First-principles data

Calculations on the Cd_Al defect in α-aluminium fluoride [R-3c] (1 out of 8) with r2SCAN meta-GGA (remark: doubtful) yield a substitution energy of 10.1 eV.
With DFT (PBEsol), we obtain for the (100) facet of tetragonal AgCu2AuSn2 [I4mm] (4.1 Å slab) a work function of 4.3 eV.
Calculations on the (100) facet of orthorhombic SnSiO4 [Pmn21] (4.5 Å slab) with PBE+D3(BJ) (remark: doubtful: the cell's symmetry or starting geometry may have kept it from a lower structure) yield an electron affinity of 6.9 eV.
With DFT (PBEsol), we obtain for monoclinic InGa2Al3As6 [Pm] a lattice constant a of 7.051 Å, a lattice constant b of 4.066 Å and a lattice constant c of 9.951 Å.
With MACE-MPA-0 (machine-learned potential), we obtain for Bi substituting for Hf (8-fold site) in Hf3TiO8 [Fmm2] (1 in 6) a substitution energy of 8.1 eV.
Calculations on the (110) facet of tetragonal RuIrGeSi [P4mm] (10.3 Å slab) with AM05 (remark: doubtful: it includes the strain energy of another functional's geometry) yield a surface energy of 1.4 J/m².
With DFT-LDA, we obtain for monoclinic Mg4Zn4Te5Se3 [Pm] a hole mass (harmonic mean over directions) of 0.345 m_e.
With MACE-MPA-0 (machine-learned potential), we obtain for the S_N defect (site 4 of 4) in orthorhombic Pb3Hf3N8 [Imm2] (1 out of 16) a substitution energy of -0.6 eV.